formula & symmetry & method & c$_v$ at 298 K [kJ/(kg K)] \\
\hline
CoO & R$\bar{3}$m & r2SCAN+U & 0.554 \\